Computed values

- Ta2RuFe3 (P63/mmc): MACE-MPA-0 (machine-learned potential) incompressibility 204 GPa
- tetragonal Fe-Pt-Pd compound Fe2PtPd (P4/mmm, no. 123), (110) surface plane, film thickness 5.7 Å: HSE06 theoretical bandgap energy 0.0 eV
- tetragonal Y-Ir-Ag compound Y4IrAg3 (P4/mmm, no. 123): r2SCAN unit-cell parameter a 3.536 Å, unit-cell edge length c 14.59 Å, volumetric mass density 7.936 g/cm³, mean nearest-neighbour (NN) spacing 3.063 Å, minimum atomic pair distance r_min 2.980 Å
- rhombohedral Ta-Nb compound Ta2Nb5 (R-3m, no. 166), (0001) surface plane, film thickness 19.9 Å: vdW-DF3-opt2 density of states within about 0.2 eV of the Fermi energy 1.313 states/eV per atom